DFT results

| Formula | Case | Theory | Remark | Quadrupole coupling C_Q of ¹⁷O [MHz] |
|---|---|---|---|---|
| a-In-Zn-O (cation ratio In:Zn = 5:1) | O atom (bonded to 4 In at 2.13 to 2.24 Å), defect-free, quenched sample 2 | HSE06 on r2SCAN geometries | such values missed their lab check; a learned potential made the glass | 2.16 |
| non-crystalline In–Ga–Zn oxide with [In]:[Ga]:[Zn] = 5:1:6 | O atom (bonded to 2 In and 2 Zn at 2.00 to 2.21 Å), defect-free, quenched sample 4 | r2SCAN with semicore states | such values missed their lab check; a learned potential made the glass; the sign means little, as η is near 1 | 2.26 |